compound  space group  case  method  remark  result
AgGaSiS4  No. 82  V_Ag defect  r2SCAN with HSE06 band edges  further charges may be stable  unpaired-spin count for q = 0 1; unpaired-spin count for q = -1 0.00
Hg4TeSeS2  I-42m  (101) surface, ending in half a plane of S over Hg  r2SCAN+rVV10  -  surface energy averaged over both terminations 0.35 J/m²; mean tensile surface stress averaged over in-plane directions 0.2 N/m
ZnGaAsS  No. 160  F_S defect, in the growth regime where the defect forms most readily  r2SCAN with HSE06 band edges  -  charge-state +1 formation energy (E_F at the VB maximum) 0.42 eV; charge-state -1 formation energy (E_F at the VB maximum) 2.57 eV; charge-state -2 formation energy (E_F at the VB maximum) 5.04 eV; charge-state -3 formation energy (E_F at the VB maximum) 6.96 eV
Sr3B2S6  No. 15  H_i defect, in the growth regime where the defect forms most readily  r2SCAN with HSE06 band edges  -  midgap formation energy 1.24 eV
Ag3P11  No. 8  N_P defect, 2a site (0.81, 0, 0.04), most favorable growth conditions for the defect  r2SCAN with HSE06 band edges  -  charge-state 0 formation energy (E_F at the VB maximum) 1.33 eV; charge-state -1 formation energy (E_F at the VB maximum) 2.92 eV; charge-state -2 formation energy (E_F at the VB maximum) 4.11 eV
Sc4AgGaAl2(10-11)  No. 166  a half layer of Al termination above Sc and Ag  r2SCAN  -  electron work function 3.49 eV
GaAl3N4  No. 8  Mg_Ga defect  HSE06  further charges may be stable  acceptor ionization energy (0/-) 0.61 eV; acceptor level (0/-) below E_c 4.28 eV
Sr3Al2As4  No. 15  C_As defect, 8f site at (0.16, 0.08, 0.57), most favorable growth conditions for the defect  r2SCAN+rVV10 with HSE06 band edges  further charges may be stable  charge-state +1 formation energy (E_F at the VB maximum) 3.32 eV; charge-state 0 formation energy (E_F at the VB maximum) 2.54 eV; charge-state -1 formation energy (E_F at the VB maximum) 2.73 eV